Calculated properties

Si in place of Hf at the (110) twin boundary in m-HfO₂, substituting on the most open Hf site, charge 0, one solute atom per 1.15 nm² by r²SCAN (remark: not checked against measurements) => solute binding energy relative to a substitutional site in bulk HfO₂, negative if bound -1.21 eV